{"formula": "ordered Mg1.5Zn0.5GeO4", "sg": "R-3m, No. 166", "case": "antimony-on-germanium substitution (Sb_Ge), 1/4 substitution", "xc": "MACE-MPA-0+D3(BJ) (machine-learned potential)", "substitution energy [eV]": 2.16}
{"formula": "SiS2 (silicon disulfide)", "sg": "P21/c, No. 14", "case": "palladium-on-silicon substitution (Pd_Si), 1/12 substitution", "xc": "PET-OMat-S+D3(BJ) (machine-learned potential)", "substitution energy [eV]": 3.29}
{"formula": "Ga5AlP5As", "sg": "P1, No. 1", "case": "silicon-on-phosphorus substitution (Si_P) (site 5 of 5), 1/10 substitution", "xc": "GGA-PBEsol", "remark": "doubtful: it relaxed to a cell whose proportions differ from the given one's by over 8%", "substitution energy [eV]": 1.38}
{"formula": "GeBiTe3", "sg": "P-1, No. 2", "case": "aluminum-on-germanium substitution (Al_Ge), 1/6 substitution", "xc": "MACE-MPA-0 (machine-learned potential)", "substitution energy [eV]": -0.63}
{"formula": "LaAuS2", "sg": "Pbcm", "case": "P substituting for S (5-fold site), 1 in 16", "xc": "HSE", "substitution energy [eV]": 2.57}
{"formula": "PtTa2S4Se2", "case": "chlorine-on-selenium substitution (Cl_Se) in a sheet, 1/10 substitution", "xc": "GAM", "remark": "doubtful: it includes the strain energy of another functional's geometry", "substitution energy [eV]": -0.30}
{"formula": "Nb3Mo", "sg": "Fm-3m", "case": "Mn substituting for Mo, 1 in 8", "xc": "optB88-vdW", "remark": "doubtful: it includes the strain energy of another functional's geometry", "substitution energy [eV]": 0.27}
{"formula": "Mg3Ag2Ga9", "sg": "C2/m", "case": "Cu substituting for Ag, 1 in 4", "xc": "HSE", "substitution energy [eV]": -0.22}
{"formula": "Chevrel-phase Mo6TlS8", "case": "chlorine-on-sulfur substitution (Cl_S) (3-fold site), 1/16 substitution", "xc": "rSCAN", "remark": "doubtful: it includes the strain energy of another functional's geometry", "substitution energy [eV]": -0.47}
{"formula": "Sr2Zn4Ga3Ge", "sg": "C222, No. 21", "case": "aluminum-on-gallium substitution (Al_Ga) (4-fold site), 1/9 substitution", "xc": "GGA-PBEsol", "substitution energy [eV]": 0.19}
{"formula": "CaSc2In3", "sg": "P4/mmm, No. 123", "case": "lanthanum-on-calcium substitution (La_Ca), 1/4 substitution", "xc": "GGA-PBEsol", "substitution energy [eV]": -0.14}
{"formula": "Ag3PS4", "sg": "Pmn21", "case": "In substituting for Ag (site 1 of 2), 1 in 12", "xc": "r²SCAN", "substitution energy [eV]": 0.05}
{"formula": "BaMnCO3F2", "sg": "P63/m, No. 176", "case": "potassium-on-barium substitution (K_Ba), 1/6 substitution", "xc": "GGA-PBEsol", "substitution energy [eV]": 2.67}
{"formula": "ordered Hf2Se0.5S0.5", "sg": "P-6m2, No. 187", "case": "phosphorus-on-sulfur substitution (P_S), 1/4 substitution", "xc": "HSE", "substitution energy [eV]": 0.32}
{"formula": "Cu2ZnSiSSe3", "sg": "Cm, No. 8", "case": "aluminum-on-zinc substitution (Al_Zn), 1/4 substitution", "xc": "r²SCAN", "remark": "doubtful", "substitution energy [eV]": 0.92}
{"formula": "ZnSbI", "sg": "C2/c", "case": "In substituting for Zn, 1 in 10", "xc": "HSE06+D3(BJ)", "remark": "doubtful", "substitution energy [eV]": 1.26}
{"formula": "rhombohedral perovskite LaAlO3", "case": "aluminum-site bismuth, 1 in every 8 substituted", "xc": "HSE", "remark": "doubtful: it includes the strain energy of another functional's geometry", "substitution energy [eV]": 9.31}
{"formula": "Ti2Ni9Sb", "sg": "P4/mmm, No. 123", "case": "lead-on-antimony substitution (Pb_Sb), 1/4 substitution", "xc": "DFT-LDA", "remark": "doubtful: it includes the strain energy of another functional's geometry", "substitution energy [eV]": 0.87}
{"formula": "SrPt2ZnIn", "sg": "I-4m2, No. 119", "case": "cadmium-on-zinc substitution (Cd_Zn), 1/5 substitution", "xc": "vdW-DF3-opt1", "remark": "doubtful: it includes the strain energy of another functional's geometry", "substitution energy [eV]": 0.18}
{"formula": "ordered Ga0.875Al0.125P0.375As0.625", "sg": "Cm, No. 8", "case": "nitrogen-on-phosphorus substitution (N_P) (site 3 of 3), 1/6 substitution", "xc": "SevenNet-0 (machine-learned potential)", "substitution energy [eV]": 1.38}
{"formula": "Mg2LaAg", "sg": "F-43m, No. 216", "case": "aluminum-on-magnesium substitution (Al_Mg) (next to 4 Ag and 4 Mg), 1/16 substitution", "xc": "r2SCAN+SOC", "remark": "doubtful: it includes the strain energy of another functional's geometry", "substitution energy [eV]": -0.22}
{"formula": "WGe2", "sg": "I4/mmm", "case": "Pd substituting for W, 1 in 9", "xc": "GGA-PBEsol", "substitution energy [eV]": 0.51}
{"formula": "MnNi6Zn", "sg": "P4/mmm", "case": "In substituting for Zn, 1 in 4", "xc": "GGA-PBEsol", "substitution energy [eV]": 0.45}
{"formula": "AgAl3As2Te2", "sg": "P-4m2, No. 115", "case": "zinc-on-silver substitution (Zn_Ag), 1/4 substitution", "xc": "GGA-PBEsol", "substitution energy [eV]": 0.44}